Compound & Case & Functional & Remark & log10 k_fwd (s⁻¹) at 200 °C & log10 k_fwd (s⁻¹) at 300 °C & log10 k_fwd (s⁻¹) at 400 °C \\
\hline
dissociation of SiH2Cl2* into SiH2Cl* and Cl* on the Si-terminated (112) surface of tetragonal WSi2 precovered with 8.0 Cl atoms/nm² & 1.24 nm² cell & harmonic transition-state theory on r2SCAN+rVV10//rev-vdW-DF2 & the same calculation in rev-vdW-DF2 missed its lab check on clean surfaces' barriers; the surface itself rearranges; the layer rearranges into a lower form than its reference; the layer has a lower arrangement that the search missed; the barrier may be too high, as the path starts above the reactants' lowest state; counts from the reactant's rearranged layer; the top may be too high, as its layer is in a higher form than the reactant's; may include a further rebuilding of the surface & -13.2 & -8.8 & -5.7 \\